Simulation summary

compound, space group, case, functional, remark, result
NbSn₂Te₄Se₂, "C2/m, no. 12", -, DFT-r2SCAN, -, electronic density of states near the Fermi level (within about 0.4 eV) 0.401 states/eV per atom
NaCaYF6, P3, "neutral H interstitial, 27-atom cell, from the pure elements", AM05, doubtful: it includes the strain energy of another functional's geometry, E_form 2.99 eV
YNiGa, "Pnma, no. 62", -, DFT-HSE06, -, calculated E_gap 0.00 eV
BaSrUCoO₆, "F4̄3m, no. 216", -, DFT-r2SCAN, -, magnetization M 0.30 μ_B/atom
Rh₆BSn₄, "P6₃/mmc, no. 194", "substitutional P on the B site, 1 of 4 replaced", DFT-r2SCAN, -, electronic density of states near the Fermi level (within about 0.4 eV) 0.274 states/eV per atom
Pt₂CuAl₃, "P4̄m2, no. 115", "substitutional Ge on the Al site (next to 4 Pt), 1 of 12 replaced", DFT-PBEsol, -, electronic density of states near the Fermi level (within about 0.4 eV) 0.391 states/eV per atom
(101)-oriented La₂NiAl₄Ge₂ surface, "I4/mmm, no. 139", 16.6 Å thick film, DFT-PBEsol, -, E_surf 1.23 J/m²
wolframite-type ScTaO₄, "P2/c, no. 13", "substitutional Nb on the Ta site, 1 of 4 replaced", DFT (LDA), doubtful: it includes the strain energy of another functional's geometry, energy of substitution 0.76 eV
In₅Ga₃P₄As₄, "Cm, no. 8", "substitutional Ru on the Ga site (site 2 of 3), 1 of 6 replaced", DFT-r2SCAN, doubtful, net spin magnetisation per cell 1 μ_B; maximum site-projected spin moment 0.526 μ_B
(101)-oriented BaMn₂C₂ surface, "I4/mmm, no. 139", 10.2 Å thick film, optPBE-vdW, -, vacuum work function 3.78 eV
tetragonal Mo₅Si₃, "I4/mcm, no. 140", "substitutional Ge on the Si site (next to 8 Mo and 2 Si), 1 of 18 replaced", DFT (LDA), doubtful: it includes the strain energy of another functional's geometry, energy of substitution 0.95 eV
Zr4FeGa, P4/mcc, "(110) surface, 4.6 Å film", DFT-r2SCAN, -, average distance from each atom to its closest neighbor 2.638 angstrom; slab thickness between the outermost nuclei 3.679 angstrom; smallest interatomic separation 2.474 angstrom
Ta₂Ru₅Al₃, "P1̄, no. 2", "substitutional Si on the Al site (site 1 of 2), 1 of 9 replaced", DFT-r2SCAN, -, energy of substitution 0.01 eV
KNa₂ScBr₆, "R3, no. 146", "neutral Br vacancy (next to 1 Sc), supercell of 40 atoms", rSCAN, -, net spin magnetisation per cell 1 μ_B; maximum site-projected spin moment 0.399 μ_B
KTlI₂, "R3̄m, no. 166", "substitutional Pb on the Tl site, 1 of 7 replaced", DFT-HSE06, -, energy of substitution 1.89 eV
(001)-oriented Sc₃Se surface, "Cmcm, no. 63", 8.5 Å thick film, r2SCAN+D3(BJ)-ATM+SOC, -, vacuum work function 3.14 eV
LaPd8In2, P-1, -, DFT-HSE06, -, electronic density of states near the Fermi level (within about 0.4 eV) 0.299 states/eV per atom
TiPd₂, "I4/mmm, no. 139", "substitutional Sn on the Pd site, 1 of 18 replaced", HISS, -, electronic density of states near the Fermi level (within about 0.4 eV) 0.317 states/eV per atom
La₂Au₆Al, "P3̄m1, no. 164", -, DFT-r2SCAN, -, heat of formation -0.74 eV atom⁻¹
(112̄0)-oriented Rb₂K₂CdP₂ surface, "R3̄m, no. 166", 11.6 Å thick film, r2SCAN+D3(BJ), -, conduction band minimum below the vacuum level 1.81 eV
(010)-oriented MoPt2-type WPt₂ surface, -, 5.9 Å thick film, DFT-HSE06, doubtful: it includes the strain energy of another functional's geometry, E_surf 3.34 J/m²
Ca2Ga4SnGe, Cmmm, -, rSCAN, -, calculated E_gap 0.00 eV
(101̄0)-oriented NiAs-type MgSe surface, "P6₃/mmc, no. 194", 10.0 Å thick film, DFT-r2SCAN, -, conduction band minimum below the vacuum level 3.63 eV
Ni₂AgAl₃, "P3m1, no. 156", "neutral Al vacancy (site 2 of 3), supercell of 24 atoms", DFT (LDA), -, electronic density of states near the Fermi level (within about 0.4 eV) 0.562 states/eV per atom